Formula & Case & Theory & Remark & ΔBE(O 1s) vs. O bonded to H and O in H$_2$O$_2$(g) [eV] \\
\hline
Cl/Si(111) (1 ML, one Cl on each top Si) & O atom (bonded to 2 Si of the surface) of reacted H2O2 (split into H2O (with no bond to the surface) and O (on Si)), coverage 0.87 × 10¹⁴ cm⁻² & HSE06 ΔSCF on r2SCAN+rVV10 geometries & not checked against measurements; other products may be lower & -4.15 \\